Simulation summary

- decomposition of surface-bound IrI₃ to surface-bound IrI₂ and iodine adatom on Ir(111): RPBE//rev-vdW-DF2 activation energy from the adsorbed reactant 0.31 eV